Calculated properties

unsupported 5-cation-layer Hf0.5Zr0.5O2 (211) slab cleaved from the antipolar Pbca phase, top and bottom each with 4 replacement(s) of one O by 2 F per 90 Å² cell, alternating atomic layers of Hf and Zr, (hkl) in the 10.0 × 5.2 × 5.1 Å setting | PBEsol on r2SCAN+rVV10 geometries (remark: not checked against measurements) | surface energy γ (mean of both faces, relative to the crystal and free HF and H2O at 0 K): -0.15 J/m2 | E_rel w.r.t. bulk monoclinic P21/c, HF(g) and H2O(g) at 0 K: -1.3 meV per cation | total energy of the corresponding bulk phase relative to the bulk m-phase (P21/c): 40.9 meV per cation | surface reaction energy for HF on the bare film, per O swapped for 2 F with H2O eliminated (negative if downhill): -1.962 eV | absolute value of the vacuum-level discontinuity across the film: 0.06 eV
unsupported 6-cation-layer slab model of the rutile (P42/mnm) GeO2 (100) surface, 2×2 supercell, 3 H2O adsorbed on each surface per 51 Å² cell | r2SCAN on r2SCAN+rVV10 geometries (remark: the same calculation in r2SCAN+rVV10 missed its lab check) | surface energy γ (mean of both faces, relative to the crystal and free H2O at 0 K): 0.11 J/m2 | average adsorption energy E_ads per H2O molecule, referenced to the clean slab (negative if favourable): -1.140 eV
cubic Ni(354) surface (Fm-3m, No. 225), unreconstructed (111) vicinal | r2SCAN+rVV10 on rescaled PBEsol geometries (remark: not checked against measurements) | surface energy γ: 2.71 J/m2; vs observed: Ni (fcc, Fm-3m): mean surface energy = 2.27 J/m² (best value, extrapolated to 0 K)
TiN (Fm-3m), (113) surface, unreconstructed, vicinal to Ti-ended (111), lowest-energy edge termination in PBEsol at midway chemical potentials, whose least coordinated atom is N with 3 neighbours, with 1.3 more N atoms per period than the crystal and its terraces would have | LDA on rescaled PBEsol geometries (remark: not checked against measurements) | surface energy γ (chemical potentials midway between the pure elements' limits): 2.91 J/m2
free-standing (100) slab of tetragonal (P42/nmc) HfO2 with 5 cation layers, clean slab, indexed to a 3.6 × 3.6 × 5.2 Å bulk cell | r2SCAN+rVV10 (remark: not checked against measurements; it may have no barrier to the lower form; only metastable) | surface energy γ (mean of both faces): 1.98 J/m2 | E − E(bulk monoclinic P21/c): 1036.9 meV per cation | energy relative to the most stable structure found for this film: 63 meV per cation | absolute value of the vacuum-level discontinuity across the film: 0.00 eV
unsupported w-GaN(0001) film (P6_3mc, 3 cation layers), 2×2 periodicity, ion pairs adsorbed at 3 per 35 Å², OH⁻ on the positive side and H⁺ on the negative side | one-shot HSE06 on r2SCAN+rVV10 orbitals and geometries (remark: not checked against measurements) | surface energy γ (mean of both faces, relative to the crystal and free H2O at 0 K): 0.28 J/m2 | total energy referenced to the bulk P63mc wurtzite crystal and isolated H2O molecules (T = 0 K): 103.0 meV per cation
hexagonal Co(20-21) surface (P63/mmc, No. 194), non-reconstructed, misoriented from (10-11), terraces capped by a narrowly spaced plane pair, energetically preferred edge termination at the PBEsol level, its lowest-coordination site being Co with 8 nearest neighbors | r2SCAN+rVV10 on rescaled PBEsol geometries (remark: not checked against measurements) | surface energy γ: 2.84 J/m2; vs observed: Co (Fm-3m): mean surface energy = 1.95 J/m² (solid-vapour, near melting point)
unsupported (100) nanosheet comprising 6 cationic layers of orthorhombic Pbcn-ZrO2, indices for (a, b, c) = (5.0, 5.6, 5.2) Å, 1 HF(ads) per 29 Å² on each side | r2SCAN on r2SCAN+rVV10 geometries (remark: not checked against measurements; the Pbcn crystal isn't quite a minimum) | surface energy γ (mean of both faces, relative to the crystal and free HF at 0 K): 0.53 J/m2 | total energy referenced to the bulk monoclinic (P21/c) crystal and isolated HF molecules at T = 0 K: 285.0 meV per cation
substrate-free (11-20) slab of 8 cation planes cut from hexagonal La2O3 (space group P-3m1), indices for (a, b, c) = (3.9, 3.9, 6.1) Å, 2 HF(ads) per 41 Å² on each side | r2SCAN on r2SCAN+rVV10 geometries (remark: not checked against measurements) | surface energy γ (mean of both faces, relative to the crystal and free HF at 0 K): -0.84 J/m2 | energy referenced to the hexagonal bulk (P-3m1) and free HF at 0 K: -271.5 meV per cation | average adsorption energy E_ads per HF molecule, referenced to the clean slab (negative if favourable): -2.539 eV
MoSi2, (3 3 -2) face, C11b structure, unreconstructed, vicinal to (110), lowest-energy step termination in PBEsol at midway chemical potentials, least-coordinated atom Si with 5 neighbours, 1 extra Si atom per period beyond the crystal and terraces | LDA on rescaled PBEsol geometries (remark: not checked against measurements) | surface energy γ (chemical potentials midway between the pure elements' limits): 2.51 J/m2